Formula, Symmetry, Case, Method, Result
La3ZnN3, P4/mmm, -, GGA-PBEsol, average DOS within approximately ±0.2 eV of the Fermi level 0.424 states/eV per atom; Hill-averaged shear modulus G_H 63.60 GPa; E_Hill 161.3 GPa; single-crystal elastic constant C11 194.2 GPa; single-crystal elastic constant C12 91.34 GPa; single-crystal elastic constant C13 67.31 GPa
YCu3Ge, P4mm, in the YPt3Ge lattice, WC, average DOS within approximately ±0.2 eV of the Fermi level 0.619 states/eV per atom
In4AuSb5, I-4, -, BEEF-vdW, average DOS within approximately ±0.2 eV of the Fermi level 0.523 states/eV per atom
Zr3Ta2AlC2, P3m1, -, DFT-LDA, average DOS within approximately ±0.2 eV of the Fermi level 0.661 states/eV per atom
Ir2Cd3, P-3m1, -, BEEF-vdW, average DOS within approximately ±0.2 eV of the Fermi level 0.745 states/eV per atom; Hill-averaged shear modulus G_H 20.11 GPa; E_Hill 56.66 GPa; single-crystal elastic constant C11 137.2 GPa; single-crystal elastic constant C12 111.3 GPa; single-crystal elastic constant C13 51.72 GPa
Ca2ZnCd3Ga2Al2, C2, +0.75% [001]/[010] shear strain, r2SCAN meta-GGA, average DOS within approximately ±0.2 eV of the Fermi level 0.318 states/eV per atom; E_strained − E_unstrained 0.102 meV per atom; shear stress σ_s 0.224 GPa
VNb2C2, Immm, -, GGA-PBEsol, average DOS within approximately ±0.2 eV of the Fermi level 0.471 states/eV per atom; Hill-averaged shear modulus G_H 134.4 GPa; E_Hill 339.8 GPa; ν_H 0.264; longitudinal wave speed c_L in a polycrystal 7.583 km/s; S-wave velocity of the polycrystalline material 4.292 km/s
rock-salt InTe, -, (111) plane strained biaxially by +1.2%, TM, average DOS within approximately ±0.2 eV of the Fermi level 0.477 states/eV per atom; average Fermi velocity 9.551 10⁵ m/s; E_strained − E_unstrained 1.380 meV per atom; mean in-plane normal stress in the tension-positive convention 0.579 GPa